First-principles data

The Na interstitial ($\mathrm{Na_{i}}$) in Hf–Si–N–O glass (18.2 at.% Hf, 18.2 at.% Si, 18.2 at.% N and 45.5 at.% O) (site-to-site average) was studied in DFT-HSE06 (remark: this method failed its lab check in oxides; a learned potential made the glass; the carrier often lies away from the defect), where its (+1/0) donor level above the valence band equals 3.58 eV and its (+1/0) donor level below the conduction band equals 0.80 eV. Within DFT-HSE06, Cl incorporated on the O site (ClO) in La–Si–O glass (18.2 at.% La, 18.2 at.% Si and 63.6 at.% O) (site-to-site average) (remark: this method failed its lab check; a learned potential made the glass; the carrier often lies away from the defect) is found to have a (+1/0) donor level above the valence band of 4.99 eV, a (+1/0) donor level below the conduction band of 0.84 eV, a (0/−1) acceptor level above the valence band of 4.03 eV, a (0/−1) acceptor level below the conduction band of 1.80 eV, a (+1/−1) transition level above the valence band of 4.51 eV and a (+1/−1) transition level below the conduction band of 1.32 eV. Si on Ti's site in amorphous TiO2 (mean over sites) was studied in DFT-HSE06 (remark: this method failed its lab check; a learned potential made the glass), where its (+1/0) donor level above the valence band equals 1.03 eV and its (+1/0) donor level below the conduction band equals 3.22 eV. Cl incorporated on the N site (ClN) in SiN glass (atomic ratio Si:N = 42.9:57.1) (site-to-site average) was studied in DFT-r2SCAN (remark: the same calculation in HSE06 failed its lab check in oxides; a learned potential made the glass), where its (+2/+1) double donor level above the valence band equals 1.35 eV, its (+1/0) donor level above the valence band equals 0.46 eV, its (0/−1) acceptor level above the valence band equals 1.85 eV and its (+2/0) transition level above the valence band equals 0.90 eV. Ta incorporated on the Al site (TaAl) in Al–O glass (40 at.% Al and 60 at.% O) (site-to-site average) was studied in DFT-HSE06 (remark: this method failed its lab check; a learned potential made the glass), where its (+2/+1) double donor level above the valence band equals 3.24 eV, its (+2/+1) double donor level below the conduction band equals 2.22 eV, its (+1/0) donor level above the valence band equals 4.10 eV, its (+1/0) donor level below the conduction band equals 1.36 eV, its (0/−1) acceptor level above the valence band equals 4.67 eV and its (0/−1) acceptor level below the conduction band equals 0.79 eV. Within DFT-HSE06, Sn incorporated on the Zr site (SnZr) in Zr–O glass (33.3 at.% Zr and 66.7 at.% O) (site-to-site average) (remark: this method failed its lab check; a learned potential made the glass; the carrier often lies away from the defect) is found to have a (+1/0) donor level above the valence band of 0.85 eV and a (+1/0) donor level below the conduction band of 4.36 eV. Within DFT-HSE06, Zn incorporated on the Ga site (ZnGa) in Ga–O glass (40 at.% Ga and 60 at.% O) (site-to-site average) (remark: this method failed its lab check; a learned potential made the glass) is found to have a (0/−1) acceptor level above the valence band of 1.08 eV and a (0/−1) acceptor level below the conduction band of 2.67 eV. Mn incorporated on the Si site (MnSi) in Si–O glass (33.3 at.% Si and 66.7 at.% O) (site-to-site average) was studied in DFT-r2SCAN (remark: the same calculation in HSE06 failed its lab check; a learned potential made the glass), where its (+1/0) donor level above the valence band equals 0.97 eV, its (0/−1) acceptor level above the valence band equals 3.06 eV and its (−1/−2) double acceptor level above the valence band equals 5.41 eV. Within DFT-r2SCAN, C incorporated on the O site (CO) in Y–O glass (40 at.% Y and 60 at.% O) (site-to-site average) (remark: the same calculation in HSE06 failed its lab check; a learned potential made the glass) is found to have a (0/−2) transition level above the valence band of 2.75 eV and a (+1/−2) transition level above the valence band of 2.72 eV. Within DFT-HSE06, Nb incorporated on the Ge site (NbGe) in Ge–O glass (33.3 at.% Ge and 66.7 at.% O) (site-to-site average) (remark: this method failed its lab check; a learned potential made the glass) is found to have a (+1/0) donor level above the valence band of 4.47 eV, a (+1/0) donor level below the conduction band of 0.76 eV, a (+1/−1) transition level above the valence band of 4.61 eV and a (+1/−1) transition level below the conduction band of 0.61 eV. The Ag interstitial ($\mathrm{Ag_{i}}$) in Al–Mg–O glass (28.6 at.% Al, 14.3 at.% Mg and 57.1 at.% O) (site-to-site average) was studied in DFT-HSE06 (remark: this method failed its lab check; a learned potential made the glass), where its (+2/+1) double donor level above the valence band equals 0.29 eV, its (+2/+1) double donor level below the conduction band equals 4.88 eV, its (+1/0) donor level above the valence band equals 4.20 eV, its (+1/0) donor level below the conduction band equals 0.97 eV, its (0/−1) acceptor level above the valence band equals 3.99 eV and its (0/−1) acceptor level below the conduction band equals 1.19 eV. Within DFT-HSE06, Ga on Al's site in amorphous HfAl2O5 (mean over sites) (remark: this method failed its lab check; a learned potential made the glass; the carrier often lies away from the defect) is found to have a (+1/0) donor level above the valence band of 0.76 eV and a (+1/0) donor level below the conduction band of 4.97 eV. Within DFT-HSE06, S incorporated on the Hf site (SHf) in Hf–O glass (33.3 at.% Hf and 66.7 at.% O) (site-to-site average) (remark: this method failed its lab check; a learned potential made the glass) is found to have a (+2/0) transition level above the valence band of 2.53 eV and a (+2/0) transition level below the conduction band of 3.08 eV. The Pt interstitial ($\mathrm{Pt_{i}}$) in La–O glass (40 at.% La and 60 at.% O) (site-to-site average) was studied in DFT-r2SCAN (remark: the same calculation in HSE06 failed its lab check; a learned potential made the glass), where its (+4/+3) transition level above the valence band equals 0.33 eV, its (+3/+2) triple donor level above the valence band equals 0.39 eV, its (+2/+1) double donor level above the valence band equals 1.87 eV, its (+1/0) donor level above the valence band equals 0.95 eV, its (0/−1) acceptor level above the valence band equals 3.13 eV and its (+4/+2) transition level above the valence band equals 0.36 eV. Ga incorporated on the Si site (GaSi) in Si–N–O glass (40 at.% Si, 40 at.% N and 20 at.% O) (site-to-site average) was studied in DFT-r2SCAN (remark: the same calculation in HSE06 failed its lab check in oxides; a learned potential made the glass), where its (0/−1) acceptor level above the valence band equals 0.40 eV and its (−1/−2) double acceptor level above the valence band equals 3.64 eV. Within DFT-r2SCAN, C incorporated on the Ga site (CGa) in In–Ga–Zn–O glass (14.3 at.% In, 14.3 at.% Ga, 14.3 at.% Zn and 57.1 at.% O) (site-to-site average) (remark: the same calculation in HSE06 failed its lab check; a learned potential made the glass; only 1 of 6 sites gave a value) is found to have a (+1/0) donor level above the valence band of 2.44 eV and a (0/−1) acceptor level above the valence band of 2.19 eV.